r²SCAN+rVV10 predicts that one Cl2 molecule in SiO<sub>2</sub> glass (at one cell's lowest site, centred 3.34 Å from the nearest atom of the undisturbed glass, closest contact Cl to O 2.79 Å) (remark: not checked against measurements; a learned potential made the glass) has a ΔE<sub>sol</sub> (free gas → dissolved state, negative if exothermic) of -0.58 eV and a zero-point energy correction to the solution energy of 0.02 eV.

r²SCAN+rVV10 on r²SCAN geometries predicts that one Al interstitial in porous carbon-doped oxide (SiCOH) with a methyl-to-Si ratio of 2/3 (charge +2, Fermi level at mid-gap, mean over cells' lowest sites) (remark: not checked against measurements; the glass is a bond-switching model) has an incorporation energy with respect to bulk Al of 3.57 eV and an E<sub>sol</sub> (ref. free Al atom) of -0.16 eV.

r²SCAN+rVV10 on r²SCAN geometries predicts that an extra In atom in amorphous SiO2 with one OH group to six Si (charge +1, Fermi level at mid-gap, mean over cells' lowest sites) (remark: not checked against measurements; the glass is a bond-switching model) has an incorporation energy with respect to bulk In of -0.05 eV and an E<sub>sol</sub> (ref. free In atom) of -2.69 eV.

r²SCAN+rVV10 on r²SCAN geometries predicts that an Co atom dissolved interstitially in amorphous HfSiO<sub>4</sub> (charge +1, Fermi level at mid-gap, mean over cells' lowest sites) (remark: not checked against measurements; a learned potential made the glass) has an incorporation energy with respect to bulk Co of 1.02 eV and an E<sub>sol</sub> (ref. free Co atom) of -3.87 eV.

r2SCAN gives a N<sub>i</sub> center in Al<sub>3</sub>Sc (space group Pm-3m) (most stable site, N next to 4 Al and 2 Sc, N taken from N2 gas) (remark: not checked against measurements) a solution energy without ZPE correction of -0.65 eV and a solution energy E<sub>sol</sub> including zero-point energy of -0.64 eV.

r²SCAN+rVV10 on rescaled r²SCAN geometries predicts that interstitial S in RuAl (space group Pm-3m) (most stable site, S next to 2 Al and 4 Ru, S taken from S2 gas) (remark: not checked against measurements) has a solution energy without ZPE correction of 2.06 eV and a ZPE-corrected solution energy (ZPE from r2SCAN) of 2.13 eV.

RPBE on rescaled r²SCAN geometries gives phosphorus trapped by the copper vacancy in CuAl<sub>2</sub> (space group I4/mcm) (P next to 2 Cu and 8 Al, including the vacancy's formation, P taken from P2 gas, removed Cu referred to the pure element) (remark: not checked against measurements) a solution energy without ZPE correction of 0.11 eV and a ZPE-corrected solution energy (ZPE from r2SCAN) of 0.12 eV.

r2SCAN gives Cu on C's site in HfC (space group Fm-3m) (remark: not checked against measurements) a heat of solution of copper (references: bulk Cu, diamond-phase carbon) of 3.63 eV.

PBEsol on r²SCAN geometries gives a Ni<sub>i</sub> center in TiB<sub>2</sub> (space group P6/mmm) (remark: not checked against measurements; may not be converged with the cell's size) an E<sub>sol</sub>(Ni) vs. bulk Ni of 6.97 eV.

optB86b-vdW on r²SCAN geometries predicts that a Mn<sub>i</sub> center in TiAlN<sub>2</sub> (space group I4<sub>1</sub>/amd) (an ordered alloy) (remark: not checked against measurements) has an E<sub>sol</sub>(Mn) vs. bulk Mn of 7.22 eV.

RPBE on r²SCAN geometries gives an Rh atom dissolved interstitially in amorphous MoN (relaxed from the largest voids, mean over sites) (remark: not checked against measurements; a learned potential made the glass; the glass settled further at some sites) an incorporation energy with respect to bulk Rh of 0.93 eV.

rev-vdW-DF2 on r²SCAN+rVV10 geometries gives one HCl molecule in carbon-doped oxide (SiCOH) with one CH3 for every three Si (amorphous Si<sub>30</sub>C<sub>10</sub>O<sub>55</sub>H<sub>30</sub> model) (at one cell's lowest site, centred 2.44 Å from the nearest atom of the undisturbed glass, closest contact H to O 1.92 Å) (remark: not checked against measurements; the glass is a bond-switching model) a ΔE<sub>sol</sub> (free gas → dissolved state, negative if exothermic) of -0.44 eV.